DFT results

HSE06 ΔSCF on r2SCAN geometries predicts that the (Si_Al–Hf_Al) defect complex in corundum (alumina) (charge -2, atom: Al with 3 O at 1.79 Å, 2.4 Å from the defect) (remark: such values missed their lab check, which had only other elements) has a core-level Al 2p binding-energy shift (relative to the perfect crystal) of -1.66 eV.
HSE06 ΔSCF on r2SCAN geometries gives the (Mg_Ti–Al_Ti) defect complex in rutile (titanium dioxide) (charge -3, atom: Al with 6 O at 1.87 to 1.95 Å, part of the defect) (remark: such values missed their lab check, which had only other elements) a core-level Al 2p binding-energy shift (relative to Al on Ti's site at charge -1) of -0.14 eV.
r2SCAN ΔSCF on HSE06 geometries gives an Al atom (bonded to 4 O at 1.75 to 1.84 Å; 1.9 Å from the defect's centre; 0.9 Å into the amorphous Al2O3 from the interface) at an O vacancy (charge 0; 0.1 Å into the amorphous Al2O3 from the interface) in a stack of amorphous Al2O3 on bixbyite In2O3(001) (remark: atoms' shifts narrowly missed their lab check; one small model of the interface; includes a wider rearrangement of the stack; the frozen core made Al's shifts 12% off in test molecules) a core-level Al 2p binding-energy shift (relative to the mean line inside the amorphous Al2O3 without the defect) of -0.20 eV.
PBEsol ΔSCF on HSE06 geometries gives an Al atom (bonded to 5 O at 1.78 to 1.98 Å; bonded to the added O; 1.6 Å into the amorphous Al2O3 from the interface) at an As dangling bond (backed by one Al, one Ga and one In) with added OH (charge 0; 0.6 Å into the In0.5Ga0.5As from the interface) in a stack of Al2O3 on As-terminated In0.5Ga0.5As(001) (remark: atoms' shifts narrowly missed their lab check; one small model of the interface; the alloy is an ordered stand-in; the frozen core made Al's shifts 12% off in test molecules) a core-level Al 2p binding-energy shift (relative to the same atom without the defect) of 0.32 eV, an initial-state part of the Al 2p shift (relative to the same atom without the defect) of -0.12 eV and a final-state (screening) part of the Al 2p shift (relative to the same atom without the defect) of 0.44 eV.
HSE06 ΔSCF gives an Al atom (bonded to 3 N at 1.85 to 1.88 Å; 2.0 Å from the defect's centre; 3.4 Å into the Al0.25Ga0.75N from the interface at the Ga face (0001) of Al0.25Ga0.75N) at an N vacancy (charge +1; 4.0 Å into the Al0.25Ga0.75N from the interface at the Ga face (0001) of Al0.25Ga0.75N) in a stack of Al2O3 layer on the (0001) surface of Al0.25Ga0.75N (remark: atoms' shifts narrowly missed their lab check; one small model of the interface; the glass has partly ordered; the frozen core made Al's shifts 12% off in test molecules) a core-level Al 2p binding-energy shift (relative to the mean line inside the Al0.25Ga0.75N without the defect) of 0.84 eV.
r2SCAN ΔSCF predicts that the (V_N–Li_Al) defect complex in AlN (aluminum nitride) (charge +1, atom: Al with 4 N at 1.81 to 2.24 Å and 1 Al at 2.64 Å, 2.6 Å from the defect) (remark: such values missed their lab check, which had only other elements) has a core-level Al 2p binding-energy shift (relative to the perfect crystal) of 1.05 eV, an initial-state part of the Al 2p shift (relative to the perfect crystal) of 1.04 eV and a final-state (screening) part of the Al 2p shift (relative to the perfect crystal) of 0.01 eV.
PBEsol ΔSCF on HSE06 geometries predicts that an Al atom (bonded to 4 O at 1.77 to 1.87 Å and 1 P at 2.64 Å; bonded to the added P; 1.5 Å into the amorphous Al2O3 from the interface) at a Si dangling bond (backed by two Si and one O) with P in place of the Si (charge -2; 0.5 Å into the Si from the interface) in a stack of Al2O3 on Si(001) (remark: atoms' shifts narrowly missed their lab check; one small model of the interface; includes a wider rearrangement of the stack; the defect has rebonded away from its first site; the frozen core made Al's shifts 12% off in test molecules) has a core-level Al 2p binding-energy shift (relative to the same atom without the defect) of -1.11 eV, an initial-state part of the Al 2p shift (relative to the same atom without the defect) of -0.55 eV and a final-state (screening) part of the Al 2p shift (relative to the same atom without the defect) of -0.56 eV.
HSE06 ΔSCF gives an Al atom (bonded to 4 O at 1.67 to 1.89 Å; 2.7 Å from the defect's centre; 4.1 Å into the amorphous Al2O3 from the interface) at an O vacancy with added N (charge +5; 1.8 Å into the amorphous Al2O3 from the interface) in a stack of amorphous Al2O3 on amorphous InGaZnO4 (remark: atoms' shifts narrowly missed their lab check; one small model of the interface; includes a wider rearrangement of the stack; an unsure alignment; atoms move off their sites; the frozen core made Al's shifts 12% off in test molecules) a core-level Al 2p binding-energy shift (relative to the same atom without the defect) of 1.75 eV.
r2SCAN ΔSCF gives a vacancy of O next to a vacancy of O in rhombohedral LaAlO3 (R-3c) (charge 0, atom: Al with 4 O at 1.90 to 1.91 Å, 1.9 Å from the defect) (remark: such values missed their lab check, which had only other elements) a core-level Al 2p binding-energy shift (relative to the perfect crystal) of -1.07 eV, an initial-state part of the Al 2p shift (relative to the perfect crystal) of -0.23 eV and a final-state (screening) part of the Al 2p shift (relative to the perfect crystal) of -0.84 eV.
LAK ΔSCF on r2SCAN geometries gives an Al atom (bonded to 5 O at 1.80 to 1.99 Å; 5.0 Å into the amorphous Al2O3 from the electrode's outer plane) in a stack of amorphous Al2O3 MIM capacitor with Mo(110) electrodes (remark: atoms' shifts narrowly missed their lab check; one small model of the interface; the stack has a lower, rebuilt form; the shift's zero is unsure by a few tenths of an eV; the frozen core made Al's shifts 12% off in test molecules) a core-level Al 2p binding-energy shift (relative to the mean line 3 to 5.5 Å from the metal in the amorphous Al2O3) of 0.24 eV.
HSE06 ΔSCF on r2SCAN geometries gives the (V_Al–O_As) defect complex in AlAs (aluminum arsenide) (charge -2, atom: Al with 1 O at 1.91 Å and 3 As at 2.48 to 2.52 Å, 1.9 Å from the defect) (remark: such values missed their lab check, which had only other elements; one k-point can split like atoms by about 0.3 eV) a core-level Al 2p binding-energy shift (relative to the perfect crystal) of 0.49 eV.
r2SCAN ΔSCF gives the (Cu_Zn–Al_Zn) defect complex in ZnO (zinc oxide) (charge 0, atom: Al with 4 O at 1.75 to 1.80 Å, part of the defect) (remark: such values missed their lab check, which had only other elements) a core-level Al 2p binding-energy shift (relative to Al on Zn's site at charge +1) of -0.62 eV, an initial-state part of the Al 2p shift (relative to Al on Zn's site at charge +1) of -0.61 eV and a final-state (screening) part of the Al 2p shift (relative to Al on Zn's site at charge +1) of -0.01 eV.
HSE06 ΔSCF gives an Al atom (bonded to 4 O at 1.79 to 2.11 Å and 1 N at 1.84 Å; bonded to the added N; 3.6 Å into the amorphous Al2O3 from the interface) at an O vacancy with added N (charge -1; 5.4 Å into the amorphous Al2O3 from the interface) in a stack of a-Al2O3 on a-InGa3Zn2O8 (remark: atoms' shifts narrowly missed their lab check; one small model of the interface; includes a wider rearrangement of the stack; the frozen core made Al's shifts 12% off in test molecules) a core-level Al 2p binding-energy shift (relative to the mean line inside the amorphous Al2O3 without the defect) of -0.21 eV.
HSE06 ΔSCF gives an Al atom (bonded to 4 O at 1.73 to 1.78 Å; 2.2 Å from the defect's centre; 2.9 Å into the amorphous Al2O3 from the interface) at an O vacancy (charge +2; 1.0 Å into the amorphous Al2O3 from the interface) in a stack of Al2O3 (amorphous) on Ga2O3(-201) (β phase) (remark: atoms' shifts narrowly missed their lab check; one small model of the interface; the glass has partly ordered; the frozen core made Al's shifts 12% off in test molecules) a core-level Al 2p binding-energy shift (relative to the mean line inside the amorphous Al2O3 without the defect) of 0.78 eV.
HSE06 ΔSCF on r2SCAN geometries predicts that the (F_O–Al_Y) defect complex in cubic yttrium oxide (Ia-3, no. 206) (charge +1, on the Y site with 6 O at 2.25 to 2.33 Å, atom: Al with 4 O at 1.82 to 1.88 Å, part of the defect) (remark: such values missed their lab check, which had only other elements) has a core-level Al 2p binding-energy shift (relative to Al on Y's site at charge 0) of 0.19 eV.
r2SCAN ΔSCF gives the (F_O–Al_Mg) defect complex in MgO (magnesium oxide) (charge 0, atom: Al with 5 O at 1.92 to 2.22 Å, part of the defect) (remark: such values missed their lab check, which had only other elements) a core-level Al 2p binding-energy shift (relative to Al on Mg's site at charge +1) of -2.53 eV, an initial-state part of the Al 2p shift (relative to Al on Mg's site at charge +1) of -1.77 eV and a final-state (screening) part of the Al 2p shift (relative to Al on Mg's site at charge +1) of -0.76 eV.